formula & case & functional & remark & ω_harm (intensity-weighted mean) [1/cm] & harmonic freq. (deuterated, H → D) [1/cm] \\
\hline
α-cristobalite SiO2(101) surface with 4.9 single silanol groups per nm² & band of the Si-O stretch of OH bonded to Si (mixed with the bend of OH bonded to Si; motion of the slab's own bonds; 5 modes per cell) at the reacting site before the step O-H* + Hf(NEt2)4 → O-Hf(NEt2)3* + HNEt2, 1.6 nm² cell & r2SCAN+rVV10 & such values missed their lab check in r2SCAN+rVV10 & 915 & 873 \\